Simulation summary

| crystal | space group | system | theory | result |
|---|---|---|---|---|
| ordered BaAl2Si1.5Sn0.5 | P-4m2, No. 115 | - | PET-MAD-S 1.6 (machine-learned potential) | shear modulus (Hill average) 25.18 GPa; Young's modulus (Hill average) 66.11 GPa; elastic constant C11 80.89 GPa; elastic constant C12 48.81 GPa; elastic constant C13 42.55 GPa; elastic constant C33 100.7 GPa |
| ZrZnIn2 | P4/mmm, No. 123 | - | HSE | formation energy -0.4 eV per atom |
| P2S3 | Pmn21, No. 31 | - | r2SCAN0 | computed band gap 4.0 eV |
| NaGeCl3 | R3c | +0.75% biaxial strain in the (0001) plane | r2SCAN+D3(BJ)-ATM | computed band gap 4.0 eV |
| CsZn4Bi3 | P4/mmm, No. 123 | - | PET-MAD-S 1.6 (machine-learned potential) | bulk modulus 23 GPa |
| SrSn4Se5 | Immm | -1% uniaxial strain along [010] | LAK | computed smallest direct gap 0.555 eV |
| AgHg2GaTe4 | I-42m | - | PBEsol+D3 | formation energy -0.2 eV per atom |
| TaPd2P2 | P-3m1, No. 164 | - | GGA-PBEsol | formation energy -0.5 eV per atom |